| Compound | Symmetry | Functional | Result |
|---|---|---|---|
| VMoNi₂ | P4/mmm, no. 123 | r²SCAN | bulk modulus B0 241 GPa |
| La₃PSe₂ | P-3m1, no. 164 | r2SCAN+rVV10 | formation energy from the elements -2.17 eV per atom |
| Y₆AuTe₂ | P-62m, no. 189 | r2SCAN+rVV10 | minimum Y–Au interatomic distance 2.91 angstrom; minimum Y–Te interatomic distance 3.21 angstrom |
| Sc3Ni2Ru | P4/mmm | r²SCAN | modulus of rigidity 55.4 GPa; Young's modulus 145 GPa; Poisson's ratio 0.31; crystal density 6.18 g/cm³; bulk modulus under hydrostatic loading 126 GPa; universal elastic anisotropy index 0.05 |
| RbInP2O7 | P21/c | r²SCAN | mean Bader atomic volume of rubidium 26.2 Å3; mean Bader atomic volume of indium 11.2 Å3; mean Bader atomic volume of phosphorus 2.8 Å3; mean Bader atomic volume of oxygen 16.4 Å3 |
| Mn4As3P | Pmm2 | r²SCAN | site-resolved magnetic moment (P) -0.16 μ_B |
| TiMoSn | I4/mmm, no. 139 | r²SCAN | titanium 3d density of states at the Fermi energy per eV per titanium atom 1.56; molybdenum 4d density of states at the Fermi energy per eV per molybdenum atom 0.51; tin 5s density of states at the Fermi energy per eV per tin atom 0.023; tin 5p density of states at the Fermi energy per eV per tin atom 0.26 |
| Sc₆CuAu₅ | Cmmm, no. 65 | r²SCAN | ε′(633 nm) -3.4; imaginary part of the dielectric function at 633 nm 6.1 |